Compound; System; Method; Remark; Result
gaseous Pt(OAc)2; -; PBE0-D3(BJ); -; "Pt-O distance (centre to ligand) 2.034 Å; intrinsic atomic orbital charge on the central Pt 0.77 e; Bader charge on the central Pt 0.91 e"
gas-phase ligand exchange Pt(acac)2 + SiH2Cl2 → Pt(acac)Cl + SiH2ClOC(CH3)(CHC(CH3)(O)); acac: acetylacetonate; ωB97X-D3(BJ); -; "Pt-O distance (reacting bond in the first reactant) 1.99 Å; Pt-O Mayer bond order (reacting bond in the first reactant) 1.21; Hirshfeld charge on the Pt in the first reactant 0.34 e; Si-Cl distance (reacting bond in the second reactant) 2.04 Å; Si-Cl Mayer bond order (reacting bond in the second reactant) 1.18; Hirshfeld charge on the Si in the second reactant 0.35 e"
reactant complex of the gas-phase ligand exchange Pt(acac)2 + AlCl3 → Pt(acac)Cl + Al(acac)Cl2; "singlet; acac: acetylacetonate"; ωB97X-D3(BJ); -; "Pt-O distance (bond that the reaction breaks) 2.01 Å; Pt-O Mayer bond order (bond that the reaction breaks) 0.94; Al-Cl distance (bond that the reaction breaks) 2.11 Å; Al-Cl Mayer bond order (bond that the reaction breaks) 1.11; Pt-Cl distance (bond that the reaction forms) 3.41 Å; Pt-Cl Mayer bond order (bond that the reaction forms) 0.05"
the gas-phase ligand exchange Pt(acac)2 + Al(CH3)3 → Pt(acac)(CH3) + Al(acac)(CH3)2; acac: acetylacetonate; ωB97X-D3(BJ); -; "Pt-O distance (reacting bond in the first reactant) 1.99 Å; Pt-O Mayer bond order (reacting bond in the first reactant) 1.21; Hirshfeld charge on the Pt in the first reactant 0.34 e; Al-C distance (reacting bond in the second reactant) 1.96 Å; Al-C Mayer bond order (reacting bond in the second reactant) 1.05; Hirshfeld charge on the Al in the second reactant 0.59 e"
gas-phase oxygen transfer Pt(CH3)2(cod) + N2O → PtO(CH3)2(cod) + N2; cod: 1,5-cyclooctadiene; ωB97X-D3(BJ); a species has a lower, rearranged form; "Pt-O distance (new bond in the first product) 1.81 Å; Pt-O Mayer bond order (new bond in the first product) 1.46; Hirshfeld charge on the Pt in the first product 0.56 e"
gaseous Pt(O2CH)⁺; singlet, cation of: (formato)platinum; ωB97X-D3(BJ); -; "Pt-O distance (center to ligand) 1.968 Å; O-Pt-O angle 65 degrees"
reactant complex of the gas-phase protolysis Pt(acac)2 + HCl → Pt(acac)Cl + Hacac; "singlet; Hacac: acetylacetone (enol), acac: acetylacetonate"; ωB97X-D3(BJ); -; "Pt-O distance (bond that the reaction breaks) 1.99 Å; Pt-O Mayer bond order (bond that the reaction breaks) 1.16; H-Cl distance (bond that the reaction breaks) 1.30 Å; H-Cl Mayer bond order (bond that the reaction breaks) 0.93; Pt-Cl distance (bond that the reaction forms) 4.52 Å; Pt-Cl Mayer bond order (bond that the reaction forms) 0.00"
gaseous Pt(acac)2; name: bis(acetylacetonato)platinum; ωB97X-D3(BJ); -; "Pt-O distance (center to ligand) 1.989 Å; smallest O-Pt-O angle 85 degrees; largest O-Pt-O angle 180 degrees"